DFT results

monoclinic HfO2 (P21/c), interstitial Al by r2SCAN with HSE06 band edges (remark: a lower state may be missing; such peaks were too low in GaN) => emission peak if radiative (hole capture at charge +1) 2.67 eV
3R-MoS2 (R3m), ruthenium substitutional on molybdenum by r2SCAN+rVV10 with HSE06 band edges (remark: such peaks were too low in GaN) => emission peak if radiative (electron capture at charge +1) 0.74 eV
wurtzite CdS, titanium interstitial by r2SCAN+rVV10 with HSE06 band edges (remark: a lower state may be missing; an unsure finite-size correction; such peaks were too low in GaN) => emission peak if radiative (electron capture at charge +3) 1.03 eV
ZrO2 (P42/nmc), interstitial Cu by r2SCAN with HSE06 band edges (remark: a lower state may be missing; such peaks were too low in GaN) => emission peak if radiative (electron capture at charge +2) 2.15 eV
ScAl7N8 (Cm), tantalum interstitial, an ordered alloy by r2SCAN with HSE06 band edges (remark: a lower state may be missing; an unsure finite-size correction; such peaks were too low in GaN) => emission peak if radiative (hole capture at charge +2) 2.14 eV
Pb2ZrTiO6 (R3m), tantalum interstitial by r2SCAN with HSE06 band edges (remark: a lower state may be missing; the guest may have taken a host atom's site; an unsure finite-size correction; such peaks were too low in GaN) => emission peak if radiative (hole capture at charge +4) 1.81 eV
B3 AlSb, arsenic substitutional on aluminum by r2SCAN+rVV10 with HSE06 band edges (remark: such peaks were too low in GaN) => emission peak if radiative (electron capture at charge +1) 0.94 eV
4H-SiC, titanium substitutional on carbon, on the 2b site with 4 Si neighbours at a mean 1.88 Å by r2SCAN with HSE06 band edges (remark: such peaks were too low in GaN; this method missed its lab check on levels) => emission peak if radiative (hole capture at charge +1) 1.34 eV
HfZrO4 (P21), Cr on Hf's site, an ordered alloy by r2SCAN with HSE06 band edges (remark: such peaks were too low in GaN; this method missed its lab check on levels) => emission peak if radiative (electron capture at charge 0) 2.50 eV
hexagonal La2O3 (P-3m1), interstitial Ti by r2SCAN with HSE06 band edges (remark: a lower state may be missing; such peaks were too low in GaN) => emission peak if radiative (hole capture at charge +2) 1.45 eV
tetragonal PbTiO3 (P4mm), antimony substitutional on lead by r2SCAN with HSE06 band edges (remark: a charge may not be stable; such peaks were too low in GaN; this method missed its lab check on levels) => emission peak if radiative (hole capture at charge 0) 2.20 eV
ceria (CeO2), chlorine interstitial by r2SCAN with HSE06 band edges (remark: a lower state may be missing; such peaks were too low in GaN) => emission peak if radiative (electron capture at charge 0) 1.77 eV
α-Ga2O3 (R-3c), Cu on Ga's site by r2SCAN with HSE06 band edges (remark: such peaks were too low in GaN; this method missed its lab check on levels) => emission peak if radiative (hole capture at charge -1) 1.91 eV
ZnTe (F-43m), interstitial N by r2SCAN+rVV10 with HSE06 band edges (remark: a lower state may be missing; such peaks were too low in GaN) => emission peak if radiative (electron capture at charge 0) 1.00 eV
rhombohedral YOF, tantalum interstitial by r2SCAN with HSE06 band edges (remark: a lower state may be missing; an unsure finite-size correction; such peaks were too low in GaN) => emission peak if radiative (hole capture at charge +2) 2.75 eV
Dy2O3 (Ia-3), carbon substitutional on oxygen by r2SCAN with HSE06 band edges (remark: such peaks were too low in GaN) => emission peak if radiative (hole capture at charge 0) 1.31 eV
cubic diamond (C), substitutional bismuth by r2SCAN with HSE06 band edges (remark: not converged with the cell's size; such peaks were too low in GaN; this method missed its lab check on levels) => emission peak if radiative (hole capture at charge 0) 4.18 eV
InAl7N8 (Cm), sodium substitutional on indium, an ordered alloy by r2SCAN with HSE06 band edges + a polaron self-interaction correction (remark: an unsure finite-size correction; such peaks were too low in GaN) => emission peak if radiative (electron capture at charge -1) 1.59 eV
2H-MoTe2 (P6_3/mmc), tin substitutional on tellurium by r2SCAN+rVV10 with HSE06 band edges (remark: such peaks were too low in GaN) => emission peak if radiative (hole capture at charge -1) 0.46 eV
ZnInGaO4 (R3m), vanadium substitutional on zinc by r2SCAN with HSE06 band edges (remark: an unsure finite-size correction; such peaks were too low in GaN; this method missed its lab check on levels) => emission peak if radiative (hole capture at charge +2) 0.79 eV
B-Ta2O5, chlorine substitutional on oxygen, on the 4e site with 2 Ta neighbours at a mean 1.91 Å by r2SCAN with HSE06 band edges + a polaron self-interaction correction (remark: such peaks were too low in GaN; this method missed its lab check on levels) => emission peak if radiative (hole capture at charge 0) 3.72 eV
β-Si3N4 (P6_3/m), selenium substitutional on nitrogen, on the 2c site with 3 Si neighbours at a mean 1.73 Å by r2SCAN with HSE06 band edges (remark: such peaks were too low in GaN; this method missed its lab check on levels) => emission peak if radiative (hole capture at charge -1) 2.58 eV
alpha-quartz GeO2 (P3121), interstitial Ti by r2SCAN with HSE06 band edges (remark: a lower state may be missing; an unsure finite-size correction; such peaks were too low in GaN) => emission peak if radiative (electron capture at charge +4) 2.93 eV
h-BN (P63/mmc), Si on B's site by r2SCAN+rVV10 with HSE06 band edges (remark: a charge may not be stable; such peaks were too low in GaN; this method missed its lab check on levels) => emission peak if radiative (hole capture at charge 0) 1.74 eV